amorphous InGaZnO4 quenched at 270 K/ps, O atom (neighbours Ga at 1.87 Å (which has 4 O), In at 2.15 Å (4 O), In at 2.15 Å (5 O); 2.56 Å from the defect) at an O vacancy holding two H (charge 0; as two H on metals; the missing O was bonded to 2 In, 1 Ga and 1 Zn; nearest metals Ga at 1.8 Å, In at 2.2 Å, In at 2.3 Å, Zn at 2.3 Å and In at 3.6 Å) / r2SCAN meta-GGA (remark: not checked against measurements; a learned potential made the glass; with the core hole its sign may differ) / initial-state O 1s core-level shift (CLS) from the mean O binding energy in the defect-free film: 0.61 eV / ΔE_B(O 1s, initial state) with respect to the same site in the defect-free cell: 0.57 eV